AlSiO3 (space group P-31m)
functional: r2SCAN+rVV10
magnetic moment: 0.00 μB per atom

Sn7Be8SiAs12P4 (space group P1), (110) facet
functional: r²SCAN
remark: perhaps lowered by a distortion
surface energy: 0.95 J/m²

Fe2GeSi (space group P4/mmm)
functional: PBEsol
bulk modulus: 231 GPa

geikielite (MgTiO3) (space group R-3)
functional: HSE06
calculated band gap: 5.37 eV
lab value: band gap 3.7 eV (298 K)

KAsO3 (space group P-1)
functional: r2SCAN (on a learned potential's structures, which DFT didn't relax again where its forces were small, with any size correction from that potential's own relaxations)
remark: here with no correction for the supercell's size
migration barrier for interstitial H in all three directions: 0.534 eV

BiLuTe3 (space group R3m)
functional: r²SCAN
electronic permittivity by r2SCAN: 13.41

GaZn2O2N (space group Cmc2_1)
functional: HSE06+D3
volume: 11.5 Å³ per atom

In2TeSe (space group P-6m2), (0001) facet, slab: large
functional: the study of adsorption in HSE06+D4 (starting from r2SCAN+rVV10's structures)
adsorption energy of CO by HSE06+D4: 0.26 eV

Rh3Fe3Ge2 (space group Pmmm)
functional: r²SCAN
largest atomic moment: 3.25 μB
magnetisation: 1.15 T
size of the spin polarisation at Fermi level: 0.00 %
lead of parallel spins over the best other order: 5 meV per magnetic atom

Pb2TeSe (space group R-3m)
functional: r2SCAN+rVV10
bulk modulus: 49 GPa

Ga7Te10 (space group R32), interstitial Mg
functional: r2SCAN+rVV10, against HSE06's band edges
defect's donor level, below the conduction-band bottom: 0.90 eV
defect's deepest level, from the nearer band edge: 0.68 eV

BaNb2O6 (space group Fm-3m), (100) surface, atoms: as cut
functional: r²SCAN
semilocal ionisation energy: 5.89 eV
semilocal electron affinity: 4.01 eV